Calculated properties

1. (001) Al₃Rh₂Ir surface (space group C2/m), 19.0 Å thick film: WC (remark: doubtful: it includes the strain energy of another functional's geometry) E_surf 1.95 J/m^2
2. osbornite (titanium nitride), (001) face, 4.3 Å thick film: DFT-LDA (remark: doubtful: it includes the strain energy of another functional's geometry) E_surf 1.86 J/m^2
3. (112̄0) AlGaInAs₃ surface (space group P3m1), 8.2 Å thick film: GGA-PBE ionization energy 5.06 eV
4. ZrHfCN (space group R3m), point defect Hfᵢ[0], simulation box of 28 atoms: GGA-PBE maximum atomic displacement in the host lattice 0.513 Å
5. (101̄0) delta′-niobium nitride surface, 10.2 Å thick film: GGA-PBEsol workfunction 3.76 eV [experiment: NbN (phase not stated): work function = 3.92 eV]
6. Bi2Sb2S3Te3, sheet: HSE (remark: doubtful) electron affinity (EA) 5.04 eV
7. Al₄CoRu (space group R3̄m), point defect V_Al[0] (10-fold site), simulation box of 24 atoms: r²SCAN electronic DOS in a window of about ±0.4 eV centered on the Fermi energy 0.476 states/eV per atom
8. zinc-blende GeC (space group F-43m), N substituting for C, 1 in 16: r²SCAN energy of substitution 0.58 eV